Calculated properties

K2PtO3 (P63/mcm) by r2SCAN shifted to the HSE06 gap => n∞ 2.05, ε∞ 4.20, index of refraction n for 589 nm light 2.11, static electronic birefringence 0.319, optical birefringence at 589 nm 0.355, Abbe number 24
Rb2KPuBr6 (P21/c) by r2SCAN+rVV10 shifted to the HSE06 gap => n∞ 1.64, ε∞ 2.69, index of refraction n for 589 nm light 1.66, static electronic birefringence 0.009, optical birefringence at 589 nm 0.010, Abbe number 46
C18H28N2O2 (P-1) by r2SCAN+rVV10 shifted to the HSE06 gap => n∞ 1.69, ε∞ 2.86, index of refraction n for 589 nm light 1.72, static electronic birefringence 0.167, optical birefringence at 589 nm 0.191, Abbe number 32
RbMnAsCl6 (P312) by r2SCAN+U+rVV10 shifted to the HSE06 gap => n∞ 1.87, ε∞ 3.51, index of refraction n for 589 nm light 1.94, static electronic birefringence 0.033, optical birefringence at 589 nm 0.042, Abbe number 19
CsRbCl6 (P2/m) by r2SCAN+rVV10 shifted to the HSE06 gap => n∞ 1.95, ε∞ 3.81, index of refraction n for 589 nm light 2.05, static electronic birefringence 0.917, optical birefringence at 589 nm 1.095, absorption threshold for vertical transitions at α = 1 μm⁻¹ 3.85 eV
Li4CaBi2 (R-3m) by r2SCAN shifted to the HSE06 gap+SOC => n∞ 3.25, ε∞ 10.6, index of refraction n for 589 nm light 4.46, static electronic birefringence 0.088, optical birefringence at 589 nm 0.450, absorption threshold for vertical transitions at α = 1 μm⁻¹ 1.08 eV
Tl2Sc2ZrSe6 (C2/m) by r2SCAN+rVV10 shifted to the HSE06 gap => n∞ 2.88, ε∞ 8.28, index of refraction n for 589 nm light 3.43, static electronic birefringence 0.030, optical birefringence at 589 nm 0.125, absorption threshold for vertical transitions at α = 1 μm⁻¹ 2.15 eV
VCrAl (I4mm) by r2SCAN shifted to the HSE06 gap => n∞ 4.58, ε∞ 21.0, index of refraction n for 589 nm light 5.12, static electronic birefringence 0.292, optical birefringence at 589 nm 0.672, absorption threshold for vertical transitions at α = 1 μm⁻¹ 1.12 eV
Ca2BiSbO6 (R-3) by r2SCAN shifted to the HSE06 gap => n∞ 2.08, ε∞ 4.32, index of refraction n for 589 nm light 2.15, static electronic birefringence 0.081, optical birefringence at 589 nm 0.089, Abbe number 21
Ba5SiO4Br6 (C2/c) by r2SCAN+rVV10 shifted to the HSE06 gap => n∞ 1.83, ε∞ 3.34, index of refraction n for 589 nm light 1.86, static electronic birefringence 0.014, optical birefringence at 589 nm 0.015, Abbe number 39
Ba3CeRe2N8 (P-3m1) by r2SCAN shifted to the HSE06 gap => n∞ 2.63, ε∞ 6.89, index of refraction n for 589 nm light 2.98, static electronic birefringence 0.075, optical birefringence at 589 nm 0.010, absorption threshold for vertical transitions at α = 1 μm⁻¹ 2.47 eV
vacancy-ordered double perovskite Rb2PdCl6 by r2SCAN+rVV10 shifted to the HSE06 gap => n∞ 2.05, ε∞ 4.22, index of refraction n for 589 nm light 2.24, absorption threshold for vertical transitions at α = 1 μm⁻¹ 2.82 eV, calculated excess of the optical onset over the energy gap 0.56 eV, absorption threshold for vertical transitions at α = 10 μm⁻¹ 2.97 eV
C5H6BrClN4 (C2/c) by r2SCAN+rVV10 shifted to the HSE06 gap => n∞ 1.84, ε∞ 3.39, index of refraction n for 589 nm light 1.89, static electronic birefringence 0.250, optical birefringence at 589 nm 0.269, Abbe number 22
BiCu2AlS4 (I-42m) by r2SCAN shifted to the HSE06 gap+SOC => n∞ 2.99, ε∞ 8.92, index of refraction n for 589 nm light 2.83, static electronic birefringence 0.298, optical birefringence at 589 nm 0.341, absorption threshold for vertical transitions at α = 1 μm⁻¹ 1.32 eV
CsCuCdCl6 (P312) by r2SCAN+rVV10 shifted to the HSE06 gap => n∞ 1.92, ε∞ 3.69, index of refraction n for 589 nm light 2.40, static electronic birefringence 0.061, optical birefringence at 589 nm 0.071, absorption threshold for vertical transitions at α = 1 μm⁻¹ 1.85 eV
FrMgGaF6 (Imma) by r2SCAN shifted to the HSE06 gap => n∞ 1.48, ε∞ 2.18, index of refraction n for 589 nm light 1.49, static electronic birefringence 0.002, optical birefringence at 589 nm 0.002, Abbe number 98